Cd4Al6O12S in I-43m
functional: r2SCAN
modulus of rigidity: 34.6 GPa
E: 93.9 GPa
Poisson ratio (ν): 0.36
crystal density: 4.01 g/cm³
modulus of hydrostatic compression: 108 GPa
A<sub>U</sub>: 0.21

Br4 Er4 Os1 in #15
functional: r²SCAN+rVV10
electron DOS effective mass: 7.3 m₀
N<sub>C</sub> (300 K): 5e+20 cm⁻³
E<sub>CB2</sub> − E<sub>CB1</sub>: 0.00 eV
hole effective mass: 1.8 m₀
hole DOS effective mass: 6.1 m₀
VB effective density of states at 300 K: 3.8e+20 cm⁻³

ordered Sn<sub>0.5</sub>Ge<sub>0.5</sub>Se in #11
functional: HSE06
computed energy gap: 0.98 eV

Sc4RuIr in P4/mmm
functional: r2SCAN
electric field gradient (EFG) V<sub>zz</sub> at ruthenium nuclei: 10.8 ×10²¹ V/m²
Ru-site field-gradient asymmetry parameter: 0.00
Ru quadrupolar coupling constant C<sub>Q</sub> (absolute value): 120 MHz
highest zero-field quadrupole resonance frequency of the Ru nuclei: 35.9 MHz

Li4 Pa1 Se4 in #12
functional: HSE06
computed minimum direct band gap: 2.59 eV

Ge1 I6 Pb1 Rb2 in #225
functional: r²SCAN+rVV10 shifted to the HSE06 gap
direct-transition absorption coefficient α(589 nm): 13 per μm
ideal solar cell efficiency η (thickness L = 0.5 μm, direct absorption): 31.2 %

SrLaPd2Sb2 in P-3m1
functional: r²SCAN+rVV10
plasma energy: 3.41 eV
rms electron group velocity at E<sub>F</sub>: 6.67 ×10⁵ m/s
product of resistivity and mean free path: 29.3 ×10⁻¹⁶ Ω m²
minimum plasma frequency: 0.54 eV
maximum plasma energy ħω_p: 4.15 eV
resistivity–mean free path product along the best axis: 19.7 ×10⁻¹⁶ Ω m²

La6SnP2Te3 in C2/m
functional: r²SCAN+rVV10
volume per atom: 32.0 Å³/atom

Sr2Cu2S3 in C2/m
functional: r2SCAN
46 component of the elastic stiffness tensor in Voigt notation: -1.0 GPa

La2Cu2Al in Immm
functional: r2SCAN
Re(ε) at 633 nm: -8.2
dielectric loss factor ε″ at 633 nm wavelength: 20

Eu2 I1 S1 in #166
functional: r²SCAN+rVV10
volume per atom: 29.1 Å³/atom

Ag1 Fe2 Hf3 in #123
functional: r2SCAN
computed energy gap: 0.00 eV

As1 La1 S3 in #11
functional: r²SCAN shifted to the HSE06 gap
long-wavelength refractive index: 2.73
electronic dielectric constant: 7.47
n at 589 nm: 2.97
long-wavelength birefringence: 0.252
optical anisotropy Δn (589 nm): 0.328
lowest photon energy with direct absorption coefficient α<sub>dir</sub> ≥ 1 μm⁻¹: 2.78 eV

Mo(SO4)2 in P-1
functional: HSE06
maximum absolute local magnetic moment on Mo (atomic-sphere integration): 1.15 Bohr magnetons

Ga1 Pt4 Sc2 Sn1 in #38
functional: r2SCAN
volume-normalised absorption cross-section of a small spherical particle in water over 400–700 nm: 15 μm²/μm³
volume-normalised absorption cross-section of a small spherical particle in water over 700–1350 nm: 5.0 μm²/μm³

K3 Np2 O9 Sc1 in #164
functional: HSE06
computed energy gap: 3.49 eV